Calculated properties

We ran r²SCAN on CoLaSr(100) surface [Cmcm] (thickness t = 3.9 Å) (remark: doubtful: a label or description may not fit the structure that was computed) and found that its N(E) within ~0.2 eV of EF is 1.393 states/eV per atom.
When Ti2ScYO7 [C2] is calculated with SevenNet-0 (machine-learned potential), the Voigt–Reuss–Hill shear modulus is 37.90 GPa, the Young's modulus E in the Hill approximation is 103.0 GPa and the ν_VRH is 0.359.
When a neutral Cu interstitial (Cu_{i}) in CuBaAs [P6_3/mmc] (24-atom supercell, elemental reference states) is calculated with GGA-PBEsol, the defect formation energy is 1.95 eV.
We ran GGA-PBEsol on Cl at the Se position (Cl_{Se}) (next to 1 Mg and 3 Sc) in Sc4YMgSe8 [R3m] (1 in every 16 substituted) and found that its N(E) within ~0.4 eV of EF is 0.535 states/eV per atom.
We ran r²SCAN+rVV10 on a neutral Al vacancy defect (Vac_{Al}) (site 1 of 5) in Al5Ga2P4As3 [R3m] (42-atom supercell, elemental reference states) and found that its defect formation energy is 5.44 eV.
When an atomically thin sheet of YHBrI [P6_3mc] (3 ML) is calculated with r²SCAN+D3(BJ) (remark: doubtful), the EA is 2.56 eV.
When Y at the Ba position (Y_{Ba}) in Ba4LiSb3O12 [Im-3m] (1 in every 8 substituted) is calculated with MACE-MPA-0+D3(BJ) (machine-learned potential), the substitution energy is -0.69 eV.
When a neutral B-on-As antisite in B8N3P4As [Pmm2] (64-atom cell, from the pure elements) is calculated with SOGGA (remark: doubtful: it includes the strain energy of another functional's geometry), the defect formation energy is 0.14 eV.
When La4B2N5 [C2/m] is calculated with SevenNet-l3i5 (machine-learned potential), the cell volume per atom is 15.0 Å^3/atom.
We ran SevenNet-l3i5 (machine-learned potential) on AgPdMgSr(11-20) surface [R3m] (thickness t = 9.2 Å) and found that its surface energy σ is 0.55 J m⁻².
We ran Stillinger-Weber (force field) on ZnCd4Se3S2 [C2] and found that its Voigt–Reuss–Hill shear modulus is 34.85 GPa, its Young's modulus E in the Hill approximation is 87.73 GPa, its maximum phonon frequency at Γ (simulation cell) is 416.4 cm-1, its mixing enthalpy with respect to I-4 Cd4ZnS5 and I-4 Cd4ZnSe5 is 3.125 meV atom⁻¹, its ν_VRH is 0.259 and its polycrystalline longitudinal sound velocity is 4.485 km/s.
When W3MoZr2O16 [P1] is calculated with GGA-PBEsol, the cell volume per atom is 12.7 Å^3/atom.
When the (110) surface of ScRhCuAl [F-43m] (6.5 Å film) is calculated with PBEsol+DMFT, the maximum PM-phase persistent d-shell moment is 0.037 μB, the max. instantaneous d moment is 1.149 μB and the quasiparticle mass renormalisation is 1.031.
We ran GGA-PBEsol on TaZrCrC3(010) surface [Imm2] (thickness t = 6.7 Å) and found that its surface energy σ is 1.48 J m⁻².
We ran HISS on potassium germyl [Pmn2_1] and found that its calculated largest spacing between adjacent energy levels near the Fermi level is 3.663 eV and its calculated gap between the highest occupied and lowest unoccupied levels is 3.663 eV.
When the (100) surface of Mg4NiO5 [C2/m] (17.1 Å film) is calculated with r²SCAN, the EA is 4.35 eV.
When InCoTi2 [C2/m] is calculated with PET-OMat-S (machine-learned potential), the E_form is -0.29 eV/atom.
When Y at the Sc position (Y_{Sc}) in Sc2MgSi2 [P4/mbm] (1 in every 12 substituted) is calculated with HISS, the N(E) within ~0.4 eV of EF is 0.244 states/eV per atom.
When AlPtCa(100) surface [P4/nmm] (thickness t = 8.4 Å) is calculated with r²SCAN, the mean nearest-neighbor separation is 2.668 Å, the vertical distance between the film's topmost and bottommost nuclei is 6.307 Å and the shortest interatomic distance is 2.436 Å.
We ran HSE on Ag at the Cu position (Ag_{Cu}) in chalcopyrite copper aluminum diselenide (Ag doping level: 25%) and found that its a-axis length is 5.720 Å, its lattice parameter c is 11.07 Å, its average of the 4 shortest interatomic distances from the doping site is 2.612 Å and its volume change per atom is 3.184 %.
When PtRuP(110) surface [F-43m] (thickness t = 11.8 Å) is calculated with HSE (remark: doubtful: it includes the strain energy of another functional's geometry), the surface energy σ is 1.84 J m⁻².
When a neutral Ni vacancy defect (Vac_{Ni}) in nickel selenide [P-3m1] (supercell size: 36 atoms) is calculated with PBEsol+DMFT, the maximum PM-phase persistent d-shell moment is 0.116 μB and the max. instantaneous d moment is 1.092 μB.
When a neutral Ta vacancy in TaCuGe [Pnma] (24-atom cell) is calculated with BEEF-vdW, the N(E) within ~0.4 eV of EF is 0.360 states/eV per atom.
When Hf2Ge [I4/mcm] is calculated with r²SCAN (remark: doubtful), the N(E) within ~0.4 eV of EF is 0.348 states/eV per atom.
We ran B1WC on Al4CdSb3AsSe [Pm] and found that its calculated energy band gap is 1.29 eV.
When Rh at the Co position (Rh_{Co}) in Co2CaSiP [I4mm] (1 in every 10 substituted) is calculated with r²SCAN, the a-axis length is 3.829 Å, the lattice parameter c is 9.795 Å, the average of the 4 shortest interatomic distances from the doping site is 2.323 Å and the volume change per atom is 1.451 %.
When Ti2Mn2NiRuAl2 [P-4m2] is calculated with r²SCAN, the cell volume per atom is 13.5 Å^3/atom.
When a neutral B vacancy defect (Vac_{B}) in CaB2NbO6 [R-3] (40-atom supercell, elemental reference states) is calculated with GGA-PBEsol, the defect formation energy is -0.56 eV.
We ran GAM on the (100) surface of BaCdBiF [P4/nmm] (6.9 Å film) and found that its ionization potential is 2.80 eV.
We ran HSE on the (100) surface of MnFeS3 [P21/m] (11.1 Å film) (remark: doubtful: it includes the strain energy of another functional's geometry) and found that its surface energy σ is 0.32 J m⁻².
We ran SOGGA on WP2 [C2/m] and found that its N(E) within ~0.4 eV of EF is 0.320 states/eV per atom.
When NiMoP(010) surface [Pnma] (thickness t = 10.9 Å) is calculated with r²SCAN, the surface energy σ is 2.09 J m⁻².